Computed values

DFT (r2SCAN) gives interstitial H in amorphous In-Ga-Mg oxide (In:Ga:Mg = 1:1:1) (mean over O sites bonded to 1 In + 1 Ga + 1 Mg) (remark: a learned potential made the glass; not checked against measurements) a ΔE relative to the O-site average, q = +1 of -0.18 eV.
DFT (r2SCAN) gives H interstitial in 3:1:2 (In:Hf:Zn) amorphous In-Hf-Zn oxide (site-averaged, O coordinated to 4 In) (remark: a learned potential made the glass; not checked against measurements) a ΔE relative to the O-site average, q = +1 of 0.18 eV.
DFT (r2SCAN) gives H interstitial in 1:1:1 (In:Sn:Zn) amorphous In-Sn-Zn oxide (average of O sites with first-shell composition In2Zn1) (remark: a learned potential made the glass; not checked against measurements) a ΔE relative to the O-site average, q = +1 of -0.48 eV.
DFT (r2SCAN) predicts that H interstitial in 3:1:2 (In:W:Zn) amorphous In-W-Zn oxide (site-averaged, O coordinated to 3 In) (remark: a learned potential made the glass; not checked against measurements) has a ΔE relative to the O-site average, q = +1 of -0.32 eV.
DFT (r2SCAN) predicts that interstitial H in amorphous In-Ti-O with an In/Ti atomic ratio of 5/1 (average of O sites with first-shell composition In2Ti1) (remark: a learned potential made the glass; not checked against measurements) has a ΔE relative to the O-site average, q = +1 of -0.08 eV.